crystal  symmetry  case  functional  remark  result
monoclinic HfO2  #14  lanthanum atom occupying a hafnium lattice site complexed with an interstitial hydrogen atom, spin magnetic moments of 0 and 1 μB in charge states 0 and -1, respectively  HSE06  one charge is never the lowest (negative U); from an extrapolated curve; such barriers missed their lab check, and real ones can be far lower  classical capture barrier from the configuration-coordinate curves (electron capture at charge 0) 0.14 eV; Marcus capture barrier (electron capture at charge 0) 0.15 eV
conversion of Si(OH)2(CH3)(OSiH3) and H3PO4 to Si(OH)2(CH3)(OP(O)(OH)2) and SiH3(OH) in aqueous medium  -  pure water as a continuum only, non-dissociated solutes at 1 mol/L  LC-ωPBE-D3(BJ)/SMD//B3LYP-D4  checked against only a few measurements  Gibbs energy of reaction at 25 °C 4.6 kJ/mol
GB self-diffusion in fcc-Cu along the Σ9(221)[1-10] STGB  -  -  PBEsol  the same calculation in r2SCAN missed its lab check  activation energy including any defect formation (along [1-10]) 0.95 eV; activation energy including any defect formation (along [11-4]) 0.95 eV; activation energy in the easiest direction minus the bulk's -1.12 eV
SiH2CH3 on Si-terminated hexagonal MoSi2(10-11)  -  -  optB88-vdW//rev-vdW-DF2  the same calculation in rev-vdW-DF2 missed its lab check; some starts fell apart, so it may be short-lived  formation energy (against CH4(g), SiH4(g) and H2(g)) -0.59 eV
splitting of a free SnOBr molecule into neutral SnO and Br fragments  -  -  B2GP-PLYP-D3(BJ)//ωB97X-D3(BJ)  not checked against measurements  bond dissociation energy at 0 K 1.14 eV
gaseous CoCl2Br⁺  -  quartet, rearranged, cation of: bromodichlorocobalt  ωB97X-D3(BJ)  -  highest Hirshfeld spin population on one Cl atom 0.21; Hirshfeld spin population on the Br atom 0.06
amorphous Si-O-C network in which 9% of the atoms are C and none are H (model stoichiometry Si42C10O64)  -  reaction Si-C + HF → Si-F + H-C of one molecule with one Si-C bond, at one 1.89 Å bond picked as typical, with the attacked Si bonded to 2 O and 2 C, and the leaving C to 4 Si at angles of 84°, 103° and 112° to the bond, at the transition state  r2SCAN+rVV10  the glass is a bond-switching model  Bader charge of the attacked Si 3.05 e; Bader charge of the leaving C -2.48 e; Bader charge of the molecule's F -0.79 e; Bader charge of the transferred H 0.42 e
ZrO2 (polar orthorhombic, No. 29) doped with La and Ta on 3.12% and 3.12% of the cation sites respectively  -  stress-free, one Zr30LaTaO64 SQS, homogeneous ferroelectric reversal, oxygen shifting across the cation planes via the Pbcm phase  PBEsol  not checked against measurements  switching barrier 130.7 meV per formula unit; energy of the reversed state relative to the start, with the dopants left in place 0.0 meV per formula unit; spontaneous polarization (half the charge switched along c) 66.8 μC/cm²
initially bare AlN(10-10), after adsorbing 2.2 HF per nm²  -  0.93 nm² cell  RPBE//r2SCAN+rVV10  -  shift of the vacuum level from the unmodified surface (against the potential deep in the slab) 0.80 eV
beta-Ga2O3  C2/m  interstitial H, charge +1, Cs symmetry, local vibrational mode: the 2nd highest of 3, a bend or wag of H across its bond to O  r2SCAN  -  share of the mode's kinetic energy (on the defect's H) 0.96; share of the mode's kinetic energy (on an O 1.06 Å from the defect's H) 0.03
SiO2 on Si0.75Ge0.25(110) coherently strained to Si  -  Si dangling bond (backed by three Si, a centre of the Pb family) near the interface, 0.7 Å into the Si0.75Ge0.25 from interface 2, total charge 0, reaction: Si-H → bare Si + H in a nearby bond  RPBE + transition-state theory with a kT/h prefactor  one path at one site in one model; the same calculation in HSE06 missed its lab check  log10 of the zero-point-corrected forward rate per second (at 125 °C) -17.9; log10 of the zero-point-corrected forward rate per second (at 400 °C) -5.1; log10 of the zero-point-corrected reverse rate per second (at 125 °C) 6.0; log10 of the zero-point-corrected reverse rate per second (at 400 °C) 9.1
electron-attachment-induced fragmentation of vapor-phase InHBr2 into InHBr⁻ and neutral Br  -  -  r2SCAN-D4//ωB97X-D3(BJ)  not checked against measurements  thermochemical threshold energy at 0 K 1.24 eV
ScCp2Cl dechlorination (ScCp2Cl* + AlCl2* → ScCp2* + AlCl3*) over Al/Sc-terminated Al3Sc(111)  -  -  r2SCAN+rVV10//rev-vdW-DF2  the same calculation in rev-vdW-DF2 missed its lab check  activation barrier from the separately adsorbed reactants 0.49 eV
sapphire (Al2O3)  -  iridium atom occupying an aluminum lattice site, spin magnetic moments of 0 and 1 μB in charge states 0 and -1, respectively  HISS  -  mass-weighted displacement ΔQ between the charge states (0/-1) 1.86 amu^½ Å; largest displacement of an atom between the charge states (0/-1) 0.24 Å
amorphous In-Ga-Zn-O (In:Ga:Zn = 1:2:1)  -  Ga atom (neighbours O at 1.87, 1.88, 1.90 and 2.02 Å; nearest metal Zn at 2.83 Å; 1.85 Å from the defect) at an O vacancy holding one H (charge 0; as H on metal; the missing O was bonded to 1 In and 2 Ga; nearest metals In at 1.7 Å, Ga at 1.8 Å, In at 2.7 Å, Ga at 2.8 Å and Ga at 3.3 Å)  HSE06 on r2SCAN geometries  not checked against measurements; a learned potential made the glass; it may ionize in a larger cell; this method's Ga and In couplings were 30 to 70% too small in two measured radicals; the isotropic part lacks core polarization; this form is never the stable one in HSE06  isotropic ⁶⁹Ga hyperfine coupling 885 MHz; principal ⁶⁹Ga hyperfine value (smallest in size) 853 MHz; principal ⁶⁹Ga hyperfine value (middle in size) 857 MHz; principal ⁶⁹Ga hyperfine value (largest in size) 944 MHz
gaseous IrI2⁺  -  triplet, cation of: iridium diiodide  ωB97M-V//ωB97X-D3(BJ)  the singlet is spin-contaminated, so the true gap is probably about twice this; a ground state's spin is unsure  electronic energy of the singlet relative to the triplet 0.21 eV